Relaxed structures from a DFT study of an ordered monolayer of the carboxylic acid C7H6O2 (R-COOH → RCOO* + H*, R = phenyl, H* on a surface anion) on bare β-Ga2O3(010)

They can include metastable forms, forms that only their symmetry keeps from distorting, and reference structures, such as a clean host or a free molecule. Many lattices were held, and may come from another functional. Learned potentials proposed many of the starting structures, and made any amorphous part.

A slab (21 C, 24 Ga, 18 H and 42 O atoms), relaxed in rev-vdW-DF2 with the first 20 atoms held:
105
Lattice="2.8843 11.8541 0 -5.7975 0 0 0 0 36" pbc="T T F"
O -4.342 0.069 1.014
O -4.298 3.641 1.036
O -1.664 3.983 1
O -1.263 7.878 1
O 1.372 8.219 1.035
O 1.416 11.791 1.014
Ga -4.383 1.8 1.404
Ga -0.049 4.481 1.366
Ga -2.877 7.38 1.366
Ga 1.456 10.06 1.404
Ga -1.458 0.983 2.488
Ga -2.792 4.064 2.47
Ga -0.135 7.796 2.471
Ga -1.469 10.877 2.488
O 0.099 5.854 2.574
O -3.025 6.006 2.574
O 0.068 2.008 2.723
O -2.979 2.07 2.684
O 0.053 9.79 2.684
O -2.995 9.852 2.723
O -1.493 0.017 4.137
O -4.224 3.887 4.136
O -1.629 4.064 4.104
O -1.3 7.797 4.118
O -1.433 11.834 4.14
Ga 0.001 4.908 4.2
Ga -2.931 6.945 4.222
O 1.298 7.975 4.152
Ga -4.462 1.906 4.257
Ga 1.542 9.946 4.26
Ga -1.46 1.045 5.676
O -3.031 2.063 5.694
Ga -2.8 4.045 5.652
O 0.069 5.915 5.73
Ga -0.142 7.814 5.675
O 0.1 9.786 5.706
Ga -1.466 10.825 5.69
O 0.131 1.964 5.758
O -2.959 5.954 5.763
O -3.06 9.903 5.78
O -4.23 3.876 7.206
O -1.535 3.991 7.187
O -1.513 0.049 7.265
Ga -4.453 1.917 7.299
Ga 0.038 4.92 7.295
O -1.323 7.785 7.285
O 1.347 7.974 7.269
Ga 1.499 9.969 7.291
O -1.45 11.839 7.266
Ga -2.924 6.875 7.401
O 0.104 9.781 8.628
O -3.086 2.157 8.693
Ga -2.696 4.025 8.686
Ga -0.059 7.85 8.721
Ga -1.601 1.1 8.781
O 0.067 1.848 8.811
O -3.009 10 8.834
Ga -1.359 10.821 8.8
O -3.104 5.817 8.903
O 0.182 5.927 8.872
H 1.211 5.849 9.093
H 0.277 2.507 9.578
H -3.314 9.423 9.581
O -1.745 3.78 10.359
O 1.406 8.165 10.385
O -1.907 0.337 10.52
O -1.241 11.686 10.501
O -0.8 8.103 10.598
O 0.469 3.534 10.718
C -0.666 3.982 11.041
C -3.069 0.287 11.072
C 0.367 8.336 11.105
H -2.82 5.406 11.851
H -3.288 9.518 12.22
C -0.853 4.676 12.352
C -3.218 0.791 12.452
H -1.253 1.682 12.487
C 0.477 8.849 12.491
C -2.062 5.328 12.636
H -5.23 0.042 12.659
C 1.669 9.452 12.916
C -2.179 1.524 13.043
H -1.526 8.277 13.017
C -4.424 0.597 13.143
H -4.717 4.08 13.09
C 0.145 4.59 13.333
C -0.613 8.759 13.365
C -2.28 5.862 13.905
H -3.222 6.375 14.123
C 1.759 9.973 14.206
C -2.35 2.07 14.313
C -4.58 1.125 14.421
H -3.118 10.461 14.53
C -0.082 5.119 14.604
C -0.506 9.252 14.664
H -1.557 2.679 14.752
C -1.297 5.746 14.894
H -5.519 0.976 14.96
C -3.547 1.865 15.005
C 0.675 9.869 15.082
H 0.691 5.037 15.373
H -1.347 9.155 15.354
H -1.474 6.159 15.891
H -3.681 2.297 16
H 0.751 10.276 16.094

A slab (21 C, 24 Ga, 18 H and 42 O atoms), relaxed in rev-vdW-DF2 with the first 20 atoms held:
105
Lattice="2.8843 11.8541 0 -5.7975 0 0 0 0 36" pbc="T T F"
O -4.342 0.069 1.014
O -4.298 3.641 1.036
O -1.664 3.983 1
O -1.263 7.878 1
O 1.372 8.219 1.035
O 1.416 11.791 1.014
Ga -4.383 1.8 1.404
Ga -0.049 4.481 1.366
Ga -2.877 7.38 1.366
Ga 1.456 10.06 1.404
Ga -1.458 0.983 2.488
Ga -2.792 4.064 2.47
Ga -0.135 7.796 2.471
Ga -1.469 10.877 2.488
O 0.099 5.854 2.574
O -3.025 6.006 2.574
O 0.068 2.008 2.723
O -2.979 2.07 2.684
O 0.053 9.79 2.684
O -2.995 9.852 2.723
O -1.495 0.023 4.139
O -1.628 4.06 4.107
O -1.296 7.796 4.118
O 1.296 7.973 4.141
O -1.436 11.841 4.135
O -4.226 3.887 4.153
Ga -0.001 4.914 4.216
Ga -2.929 6.951 4.206
Ga -4.47 1.912 4.26
Ga 1.534 9.95 4.254
Ga -1.469 1.046 5.681
O -3.041 2.065 5.704
Ga -2.789 4.045 5.663
O -2.974 5.953 5.743
Ga -0.128 7.808 5.676
O 0.1 9.796 5.693
Ga -1.473 10.818 5.674
O 0.124 1.961 5.772
O 0.047 5.903 5.754
O -3.062 9.896 5.763
O -1.584 4.009 7.218
O 1.344 7.989 7.215
O -1.502 0.028 7.26
Ga -4.452 1.901 7.297
O -4.268 3.864 7.279
Ga -2.907 6.947 7.317
O -1.321 7.853 7.268
Ga 1.491 9.955 7.277
O -1.465 11.822 7.26
Ga -0.004 4.958 7.377
O -3.09 2.073 8.68
Ga -2.792 3.975 8.703
Ga -0.04 7.807 8.737
O 0.117 9.751 8.651
Ga -1.625 1.019 8.802
O -3.07 5.886 8.844
O -3.023 10 8.829
Ga -1.359 10.773 8.77
O 0.038 1.82 8.854
O 0.199 5.966 8.878
H -4.095 5.945 9.071
H 0.161 2.492 9.559
H -3.31 9.381 9.555
O -1.5 3.846 10.255
O 1.561 8.069 10.283
O -1.211 11.628 10.479
O -1.876 0.276 10.561
O -0.615 8.049 10.724
O -3.65 3.99 10.776
C -3.026 0.091 11.107
C -2.433 4.007 11.142
C 0.605 8.118 11.129
H -0.071 4.963 11.991
H -2.865 7.495 12.311
C -2.042 4.278 12.546
C -3.134 0.251 12.575
C 0.917 8.225 12.576
H -2.256 11.307 12.641
H -1.158 1.095 12.788
C -0.77 4.805 12.817
C -3.608 7.849 13.032
H -1.035 8.957 13.103
C -1.435 11.727 13.227
C -2.065 0.781 13.31
H -3.944 3.66 13.347
C -0.05 8.679 13.48
C -2.959 4.07 13.584
C -0.432 5.139 14.13
H 0.541 5.587 14.342
C -3.321 7.913 14.396
C -4.424 0.013 14.607
C -2.181 0.929 14.69
H -2.345 7.584 14.758
C 0.255 8.775 14.836
C -2.603 4.374 14.896
H -2.454 11.549 15.114
C -1.342 4.915 15.168
C -3.356 0.543 15.339
H -1.36 1.373 15.258
C 1.515 8.384 15.296
H -0.493 9.154 15.536
H -3.314 4.199 15.707
H -1.07 5.175 16.195
H -3.443 0.659 16.422
H 1.748 8.44 16.363

A slab (21 C, 24 Ga, 18 H and 42 O atoms), relaxed in rev-vdW-DF2 with the first 20 atoms held:
105
Lattice="2.8843 11.8541 0 -5.7975 0 0 0 0 36" pbc="T T F"
O -4.342 0.069 1.014
O -4.298 3.641 1.036
O -1.664 3.983 1
O -1.263 7.878 1
O 1.372 8.219 1.035
O 1.416 11.791 1.014
Ga -4.383 1.8 1.404
Ga -0.049 4.481 1.366
Ga -2.877 7.38 1.366
Ga 1.456 10.06 1.404
Ga -1.458 0.983 2.488
Ga -2.792 4.064 2.47
Ga -0.135 7.796 2.471
Ga -1.469 10.877 2.488
O 0.099 5.854 2.574
O -3.025 6.006 2.574
O 0.068 2.008 2.723
O -2.979 2.07 2.684
O 0.053 9.79 2.684
O -2.995 9.852 2.723
O -1.495 0.019 4.132
O -4.224 3.888 4.144
O -1.628 4.065 4.108
O -1.302 7.795 4.111
O 1.296 7.976 4.148
O -1.436 11.837 4.145
Ga 0.001 4.912 4.21
Ga -2.933 6.948 4.21
Ga -4.464 1.909 4.261
Ga 1.54 9.948 4.26
Ga -1.461 1.052 5.663
O -3.033 2.071 5.706
Ga -2.795 4.047 5.658
O 0.063 5.914 5.74
Ga -0.146 7.815 5.669
O 0.095 9.789 5.695
Ga -1.472 10.827 5.698
O 0.13 1.97 5.763
O -2.972 5.954 5.751
O -3.063 9.899 5.778
O -1.52 0.031 7.23
O -1.545 4.03 7.207
Ga -4.463 1.919 7.314
O -4.23 3.884 7.252
Ga -2.932 6.933 7.34
O -1.344 7.83 7.251
O 1.331 7.986 7.259
Ga 1.48 9.958 7.286
O -1.457 11.835 7.282
Ga 0.038 4.972 7.353
O 0.103 9.763 8.633
Ga -1.603 1.059 8.748
O -3.081 2.131 8.712
Ga -2.708 4.001 8.682
Ga -0.109 7.821 8.739
O 0.037 1.856 8.796
O -3.022 10.008 8.844
Ga -1.356 10.808 8.817
O -3.141 5.86 8.877
O 0.167 5.967 8.882
H -4.202 5.914 9.066
H 0.186 2.542 9.563
H -3.322 9.486 9.623
O -1.841 0.193 10.439
O -1.903 3.94 10.428
O -1.131 8.184 10.47
O -1.204 11.714 10.517
O 1.086 8.101 10.608
O 0.315 3.528 10.675
C -2.972 0.198 11.052
C -0.773 4.043 11.053
C -0.043 8.306 11.161
H -2.814 5.53 12.053
H -4.962 1.449 12.371
C -0.832 4.745 12.37
H -2.143 9.48 12.394
C -2.969 0.627 12.466
C -0.134 8.725 12.581
C -1.986 5.44 12.759
H 1.933 11.79 12.802
H -4.64 4.134 12.914
C -4.092 1.269 13.005
H 1.859 8.057 13.021
C -1.298 9.333 13.07
C -1.816 0.438 13.242
C 0.26 4.658 13.246
C 0.964 8.532 13.428
C -2.053 6.01 14.03
C -4.05 1.731 14.32
H -2.951 6.551 14.335
C -1.353 9.76 14.396
C 0.181 5.218 14.519
C -1.8 0.868 14.566
H -4.906 2.272 14.728
C 0.892 8.927 14.762
H -2.248 10.264 14.768
C -0.979 5.888 14.916
C -2.911 1.524 15.102
H -0.914 0.697 15.181
H 1.03 5.136 15.203
C -0.263 9.55 15.245
H 1.74 8.754 15.429
H -1.04 6.336 15.911
H -2.887 1.884 16.134
H -0.31 9.882 16.285

A slab (14 C, 24 Ga, 12 H and 40 O atoms), relaxed in rev-vdW-DF2 with the first 20 atoms held:
90
Lattice="2.8843 11.8541 0 -5.7975 0 0 0 0 36" pbc="T T F"
O -4.342 0.069 1.014
O -4.298 3.641 1.036
O -1.664 3.983 1
O -1.263 7.878 1
O 1.372 8.219 1.035
O 1.416 11.791 1.014
Ga -4.383 1.8 1.404
Ga -0.049 4.481 1.366
Ga -2.877 7.38 1.366
Ga 1.456 10.06 1.404
Ga -1.458 0.983 2.488
Ga -2.792 4.064 2.47
Ga -0.135 7.796 2.471
Ga -1.469 10.877 2.488
O 0.099 5.854 2.574
O -3.025 6.006 2.574
O 0.068 2.008 2.723
O -2.979 2.07 2.684
O 0.053 9.79 2.684
O -2.995 9.852 2.723
O -1.63 4.067 4.122
O -1.313 7.793 4.074
O 1.3 7.974 4.118
O -1.431 11.846 4.139
O -1.493 0.039 4.151
O -4.229 3.877 4.168
Ga 0.003 4.913 4.223
Ga -2.935 6.942 4.198
Ga -4.477 1.906 4.272
Ga 1.545 9.972 4.277
Ga -0.118 7.836 5.572
Ga -1.463 1.014 5.723
O -3.025 2.074 5.729
Ga -2.788 4.041 5.675
O -3.002 5.943 5.732
O 0.115 9.792 5.684
Ga -1.442 10.818 5.683
O 0.133 1.944 5.807
O 0.037 5.917 5.76
O -3.044 9.912 5.759
O -1.375 7.873 7.108
O 1.332 7.99 7.146
O -1.476 -0.001 7.311
Ga -4.423 1.869 7.317
O -4.286 3.899 7.301
O -1.618 4.114 7.29
Ga -2.932 6.946 7.291
O -1.38 11.794 7.284
Ga -0.007 4.993 7.402
Ga 1.671 9.94 7.413
Ga -0.095 7.837 8.467
O -3.023 2.095 8.637
Ga -2.871 4.016 8.728
Ga -1.581 1.028 8.836
O 0.064 1.878 8.841
O 0.117 9.623 8.831
Ga -1.425 10.661 8.774
O -3.107 5.972 8.885
O 0.113 6.09 8.927
O -2.968 9.787 8.857
H -4.104 6.05 9.133
H 0.388 2.411 9.606
O -4.258 3.739 10.433
O -1.067 11.6 10.445
O -1.733 0.232 10.561
O -2.048 3.834 10.571
C -3.195 3.639 11.133
C 0.04 11.689 11.076
H 0.566 2.434 12.402
H -1.882 10.385 12.418
C 0.059 11.322 12.511
C -3.253 3.274 12.566
H -0.873 0.314 12.864
H -1.29 4.052 12.993
C -4.394 2.638 13.075
C -1.031 10.628 13.058
C 1.169 11.635 13.309
C -2.168 3.554 13.409
C -4.438 2.265 14.417
C -1.006 10.248 14.397
C 1.179 11.266 14.651
H -5.318 1.75 14.809
C -2.232 3.207 14.757
H -1.847 9.693 14.818
C 0.095 10.571 15.195
C -3.362 2.554 15.259
H 2.038 11.517 15.278
H -1.395 3.442 15.418
H 0.111 10.275 16.247
H -3.402 2.268 16.313

A slab (14 C, 24 Ga, 12 H and 40 O atoms), relaxed in rev-vdW-DF2 with the first 20 atoms held:
90
Lattice="2.8843 11.8541 0 -5.7975 0 0 0 0 36" pbc="T T F"
O -4.342 0.069 1.014
O -4.298 3.641 1.036
O -1.664 3.983 1
O -1.263 7.878 1
O 1.372 8.219 1.035
O 1.416 11.791 1.014
Ga -4.383 1.8 1.404
Ga -0.049 4.481 1.366
Ga -2.877 7.38 1.366
Ga 1.456 10.06 1.404
Ga -1.458 0.983 2.488
Ga -2.792 4.064 2.47
Ga -0.135 7.796 2.471
Ga -1.469 10.877 2.488
O 0.099 5.854 2.574
O -3.025 6.006 2.574
O 0.068 2.008 2.723
O -2.979 2.07 2.684
O 0.053 9.79 2.684
O -2.995 9.852 2.723
O -1.633 4.062 4.113
O -1.317 7.795 4.073
O 1.304 7.981 4.122
O -1.43 11.841 4.147
O -1.494 0.042 4.153
O -4.232 3.87 4.168
Ga 0 4.903 4.206
Ga -2.936 6.94 4.202
Ga -4.476 1.896 4.278
Ga 1.55 9.977 4.282
Ga -0.119 7.845 5.566
Ga -1.464 1.011 5.73
O -3.027 2.067 5.744
Ga -2.794 4.03 5.662
O -2.991 5.937 5.738
O 0.055 5.927 5.725
O 0.113 9.795 5.694
Ga -1.44 10.832 5.709
O 0.133 1.94 5.809
O -3.048 9.933 5.773
O -1.371 7.854 7.108
O -1.566 4.083 7.232
O 1.336 7.987 7.151
O -1.506 0.01 7.329
Ga -4.455 1.878 7.35
O -4.25 3.904 7.302
Ga 0.031 4.99 7.339
Ga -2.933 6.942 7.3
O -1.385 11.801 7.317
Ga 1.672 9.951 7.431
Ga -0.093 7.85 8.467
O -3.083 2.143 8.715
Ga -2.739 4.002 8.703
Ga -1.607 1.065 8.842
O 0.043 1.869 8.836
O 0.119 9.628 8.842
O -2.949 9.736 8.845
Ga -1.429 10.662 8.816
O -3.116 5.911 8.891
O 0.123 6.081 8.863
H -4.133 5.98 9.085
H 0.25 2.541 9.572
O -1.722 3.803 10.329
O -1.253 11.663 10.462
O -1.923 0.328 10.56
O 0.503 3.784 10.609
C -0.619 4.313 10.817
C -3.114 0.282 11.059
H 1.227 6.24 11.297
C -0.766 5.514 11.69
C 0.28 6.442 11.799
H -2.786 5.025 12.262
C -1.978 5.755 12.35
C -3.315 0.836 12.414
H -1.423 1.876 12.413
C 0.091 7.63 12.502
H 0.889 8.377 12.527
H -2.384 11.801 12.642
C -2.339 1.676 12.972
C -4.511 0.585 13.105
C -2.142 6.918 13.105
C -1.121 7.869 13.159
H -3.082 7.093 13.632
H -1.267 8.8 13.713
C -2.564 2.267 14.213
C -4.719 1.161 14.355
H -1.817 2.943 14.635
H 0.153 0.961 14.898
C -3.75 2.006 14.906
H -3.924 2.468 15.881

A slab (14 C, 24 Ga, 12 H and 40 O atoms), relaxed in rev-vdW-DF2 with the first 20 atoms held:
90
Lattice="2.8843 11.8541 0 -5.7975 0 0 0 0 36" pbc="T T F"
O -4.342 0.069 1.014
O -4.298 3.641 1.036
O -1.664 3.983 1
O -1.263 7.878 1
O 1.372 8.219 1.035
O 1.416 11.791 1.014
Ga -4.383 1.8 1.404
Ga -0.049 4.481 1.366
Ga -2.877 7.38 1.366
Ga 1.456 10.06 1.404
Ga -1.458 0.983 2.488
Ga -2.792 4.064 2.47
Ga -0.135 7.796 2.471
Ga -1.469 10.877 2.488
O 0.099 5.854 2.574
O -3.025 6.006 2.574
O 0.068 2.008 2.723
O -2.979 2.07 2.684
O 0.053 9.79 2.684
O -2.995 9.852 2.723
O -1.623 4.063 4.108
O -1.316 7.786 4.075
O 1.294 7.973 4.117
O -1.433 11.847 4.141
O -1.497 0.042 4.152
O -4.228 3.875 4.174
Ga 0.006 4.914 4.224
Ga -2.941 6.942 4.198
Ga -4.485 1.905 4.281
Ga 1.539 9.974 4.273
Ga -0.124 7.83 5.573
Ga -1.477 1.023 5.722
O -3.04 2.081 5.745
Ga -2.772 4.036 5.658
O -3.017 5.934 5.728
O 0.107 9.791 5.686
O -3.047 9.906 5.75
Ga -1.45 10.823 5.689
O 0.121 1.948 5.813
O 0.035 5.911 5.764
O -1.379 7.861 7.106
O 1.318 7.983 7.139
O -1.617 4.095 7.245
Ga -2.942 6.943 7.285
O -1.413 11.801 7.29
O 1.361 11.834 7.292
Ga -4.464 1.878 7.353
O -4.315 3.885 7.39
Ga -0.019 5.003 7.416
Ga 1.645 9.929 7.388
Ga -0.104 7.844 8.475
O -3.069 2.088 8.693
Ga -2.809 3.986 8.737
Ga -1.649 0.963 8.837
O 0.086 9.632 8.829
O -3.004 9.767 8.833
Ga -1.465 10.65 8.773
O 0.008 1.796 8.869
O -3.07 5.954 8.873
O 0.133 6.104 8.935
H -4.053 6.039 9.146
H 0.015 2.558 9.494
O -1.3 3.867 10.143
O -1.261 11.677 10.403
O -1.923 0.28 10.605
O -3.392 4.024 10.822
C -3.117 0.145 11.078
C -2.149 3.998 11.109
H 0.259 4.939 11.848
H -5.335 1.129 12.198
C -3.327 0.405 12.523
C -1.658 4.175 12.493
C -0.381 4.717 12.705
C -4.562 0.921 12.942
H 1.521 11.584 13.112
H -3.474 3.445 13.393
C -2.316 0.137 13.455
C -2.487 3.869 13.58
C 0.042 4.983 14.007
H 1.02 5.438 14.175
C -4.773 1.193 14.293
H 0.082 1.641 14.613
C -2.555 0.362 14.81
C -2.04 4.101 14.879
C -0.782 4.672 15.093
C -3.776 0.898 15.228
H -1.781 0.123 15.543
H -2.681 3.846 15.727
H -0.442 4.879 16.111
H -3.95 1.093 16.289

A slab (7 C, 24 Ga, 6 H and 38 O atoms), relaxed in rev-vdW-DF2 with the first 20 atoms held:
75
Lattice="2.8843 11.8541 0 -5.7975 0 0 0 0 36" pbc="T T F"
O -4.342 0.069 1.014
O -4.298 3.641 1.036
O -1.664 3.983 1
O -1.263 7.878 1
O 1.372 8.219 1.035
O 1.416 11.791 1.014
Ga -4.383 1.8 1.404
Ga -0.049 4.481 1.366
Ga -2.877 7.38 1.366
Ga 1.456 10.06 1.404
Ga -1.458 0.983 2.488
Ga -2.792 4.064 2.47
Ga -0.135 7.796 2.471
Ga -1.469 10.877 2.488
O 0.099 5.854 2.574
O -3.025 6.006 2.574
O 0.068 2.008 2.723
O -2.979 2.07 2.684
O 0.053 9.79 2.684
O -2.995 9.852 2.723
O -1.501 0.025 4.143
O -4.237 3.871 4.145
O -1.617 4.056 4.079
O -1.329 7.819 4.074
O 1.292 7.996 4.149
Ga 0.002 4.92 4.222
Ga -2.946 6.943 4.213
O -1.427 11.822 4.151
Ga -4.48 1.886 4.287
Ga 1.558 9.973 4.263
Ga -2.799 4.016 5.594
Ga -0.164 7.838 5.586
Ga -1.485 1.012 5.714
O -3.047 2.043 5.725
O -2.976 5.937 5.738
O 0.039 5.939 5.748
O 0.113 9.813 5.743
Ga -1.455 10.868 5.737
O 0.141 1.868 5.804
O -3.059 9.959 5.795
O -1.546 3.964 7.108
O -1.4 7.931 7.134
O -4.281 3.896 7.164
O 1.37 7.99 7.203
O -1.551 0.029 7.336
Ga 1.516 9.96 7.306
Ga -4.534 1.918 7.435
Ga -0.014 4.964 7.378
Ga -2.912 6.87 7.37
O -1.395 11.797 7.378
Ga -2.854 4.126 8.473
Ga -0.077 7.717 8.47
Ga -1.471 1.266 8.758
O -3.008 2.3 8.822
O 0.107 2.049 8.89
O -2.92 5.873 8.904
O -0.001 5.98 8.905
O 0.101 9.544 8.88
O -3.014 9.885 8.893
Ga -1.324 10.711 8.87
H 2.213 10.09 9.665
O -1.977 0.157 10.308
O -1.318 11.711 10.5
C -3.113 0.447 10.85
H -5.12 2.166 11.171
C -3.193 1.498 11.875
C -4.325 2.329 11.904
H -1.219 1.101 12.664
C -2.102 1.741 12.723
C -4.351 3.411 12.781
H 0.594 4.094 12.768
C -2.162 2.796 13.63
C -3.28 3.635 13.652
H -1.326 2.976 14.309
H -3.31 4.48 14.343

A slab (7 C, 24 Ga, 6 H and 38 O atoms), relaxed in rev-vdW-DF2 with the first 20 atoms held:
75
Lattice="2.8843 11.8541 0 -5.7975 0 0 0 0 36" pbc="T T F"
O -4.342 0.069 1.014
O -4.298 3.641 1.036
O -1.664 3.983 1
O -1.263 7.878 1
O 1.372 8.219 1.035
O 1.416 11.791 1.014
Ga -4.383 1.8 1.404
Ga -0.049 4.481 1.366
Ga -2.877 7.38 1.366
Ga 1.456 10.06 1.404
Ga -1.458 0.983 2.488
Ga -2.792 4.064 2.47
Ga -0.135 7.796 2.471
Ga -1.469 10.877 2.488
O 0.099 5.854 2.574
O -3.025 6.006 2.574
O 0.068 2.008 2.723
O -2.979 2.07 2.684
O 0.053 9.79 2.684
O -2.995 9.852 2.723
O -1.501 0.024 4.14
O -4.238 3.871 4.145
O -1.618 4.057 4.079
O -1.33 7.819 4.073
O 1.292 7.996 4.149
Ga 0.001 4.92 4.223
Ga -2.946 6.942 4.213
O -1.427 11.821 4.153
Ga -4.479 1.885 4.289
Ga 1.558 9.972 4.263
Ga -2.802 4.015 5.593
Ga -0.164 7.838 5.586
Ga -1.487 1.013 5.709
O -3.046 2.044 5.722
O -2.977 5.937 5.737
O 0.034 5.94 5.749
O 0.112 9.814 5.743
Ga -1.455 10.872 5.742
O 0.141 1.864 5.807
O -3.058 9.96 5.795
O -1.554 3.964 7.112
O -1.4 7.933 7.135
O -4.291 3.896 7.163
O 1.368 7.989 7.199
O -1.556 0.029 7.329
Ga 1.514 9.961 7.304
Ga -4.548 1.919 7.448
Ga -0.022 4.966 7.379
Ga -2.912 6.872 7.368
O -1.396 11.796 7.389
Ga -2.869 4.132 8.471
Ga -0.076 7.715 8.47
Ga -1.489 1.274 8.742
O -3.025 2.307 8.823
O 0.095 2.038 8.901
O -2.927 5.878 8.904
O -0.011 5.98 8.909
O 0.109 9.544 8.88
O -3.013 9.878 8.888
Ga -1.323 10.703 8.877
H 2.215 10.067 9.664
O -2.003 0.201 10.303
O -1.314 11.63 10.55
C -3.131 0.418 10.884
H -1.294 2.28 11.52
C -3.24 1.426 11.951
C -2.2 2.354 12.126
H -5.22 0.812 12.549
C -4.413 1.527 12.715
C -2.347 3.389 13.045
H -1.559 4.139 13.144
C -4.536 2.541 13.66
C -3.51 3.478 13.817
H 0.355 2.613 14.264
H -3.622 4.29 14.539

A slab (7 C, 24 Ga, 6 H and 38 O atoms), relaxed in rev-vdW-DF2 with the first 20 atoms held:
75
Lattice="2.8843 11.8541 0 -5.7975 0 0 0 0 36" pbc="T T F"
O -4.342 0.069 1.014
O -4.298 3.641 1.036
O -1.664 3.983 1
O -1.263 7.878 1
O 1.372 8.219 1.035
O 1.416 11.791 1.014
Ga -4.383 1.8 1.404
Ga -0.049 4.481 1.366
Ga -2.877 7.38 1.366
Ga 1.456 10.06 1.404
Ga -1.458 0.983 2.488
Ga -2.792 4.064 2.47
Ga -0.135 7.796 2.471
Ga -1.469 10.877 2.488
O 0.099 5.854 2.574
O -3.025 6.006 2.574
O 0.068 2.008 2.723
O -2.979 2.07 2.684
O 0.053 9.79 2.684
O -2.995 9.852 2.723
O -1.501 0.024 4.141
O -4.239 3.871 4.147
O -1.619 4.057 4.08
O -1.33 7.818 4.073
O 1.293 7.995 4.15
Ga 0.001 4.92 4.222
Ga -2.946 6.941 4.214
O -1.427 11.823 4.152
Ga -4.481 1.886 4.29
Ga 1.559 9.973 4.262
Ga -2.802 4.013 5.596
Ga -0.164 7.838 5.585
Ga -1.488 1.013 5.71
O -3.047 2.044 5.725
O -2.977 5.935 5.739
O 0.035 5.939 5.749
O 0.112 9.814 5.742
Ga -1.454 10.872 5.739
O 0.14 1.865 5.807
O -3.057 9.962 5.794
O -1.552 3.96 7.116
O -1.399 7.935 7.133
O -4.29 3.893 7.168
O 1.371 7.991 7.199
O -1.56 0.028 7.331
Ga 1.518 9.962 7.302
Ga -0.021 4.965 7.379
Ga -2.911 6.872 7.369
O -1.395 11.799 7.384
Ga -4.553 1.919 7.452
Ga -2.866 4.128 8.477
Ga -0.074 7.719 8.467
Ga -1.498 1.27 8.75
O -3.027 2.307 8.844
O 0.093 2.023 8.905
O -2.925 5.877 8.903
O -0.007 5.983 8.904
O 0.109 9.546 8.882
O -3.009 9.883 8.887
Ga -1.32 10.71 8.87
H 2.219 10.076 9.662
O -1.968 0.185 10.319
O -1.283 11.606 10.559
C -3.081 0.327 10.944
H -1.205 2.058 11.785
C -3.142 1.165 12.156
C -2.078 2.035 12.442
H -5.101 0.469 12.737
C -4.276 1.14 12.982
C -2.158 2.882 13.544
H -1.345 3.581 13.749
C -4.335 1.968 14.099
C -3.281 2.844 14.376
H -5.211 1.941 14.75
H -3.338 3.507 15.242
